SiC: 4H-SiC with 1 C, 1 O and 1 P added, in charge state −1, structure 0e2bc9 / PBEsol / energy from the start: 0.12 eV
HfO2: monoclinic HfO2 with 1 F, 1 La and 1 O added, and 1 Hf removed, in charge state −2, structure 6d4e5e / PBEsol / energy from the start: 0.26 eV
Si: silicon with 3 Si added, structure 8e9534 / DFT-r2SCAN / energy from the start: -0.70 eV
GaN: GaN with 2 Mg, 1 O and 2 H added, and 2 Ga and 1 N removed, in charge state −1, structure 328904 / DFT-r2SCAN / energy from the start: -2.57 eV
BN: monolayer hexagonal BN with 1 C, 1 N and 1 H added, structure 55db22 / PBEsol / energy from the start: 0.25 eV
SiO2: α-quartz with 2 N and 1 O added, structure 7c0c7b / PBEsol / energy from the start: -1.36 eV
Ru: the Ru(0001) surface with 3 C and 1 O added, structure f691d8 / PBEsol / energy from the start: 0.44 eV
ZrO2: monoclinic ZrO2 with 3 C and 1 H added, and 2 O removed, in charge state +1, structure d2bfcf / PBEsol / energy from the start: -0.22 eV